Computed values

Compound	Symmetry	Case	Functional	Computed band gap [eV]
monoclinic In3Ga4SbAs6	Cm	-2% (001) biaxial strain	hybrid DFT (HSE06)	0.37
tetragonal BaRh2Ge2	I4/mmm	-	DFT (PBEsol)	0.00
Cs2Ba2STe2	C2/m	on the lattice of Cs2Pb2STe2	WC	2.03
cubic Zr3Pd	Pm-3n	-	HISS	0.00